Calculated properties

## Li2HgI4 (lithium mercury iodide) [P-42m]
GGA-PBEsol results
orientationally averaged refractive index in the long-wavelength limit: 2.129

## zincblende BeO, (001) plane strained biaxially by -1.5%
GGA-PBEsol results
orientationally averaged refractive index in the long-wavelength limit: 1.769
extraordinary minus ordinary refractive index: 0.006
measured: unstrained BeO (bromellite, P63mc): size of the birefringence = 0.015 (at 589 nm); unstrained BeO (hexagonal, P63mc): refractive index = 1.72 (at 589 nm)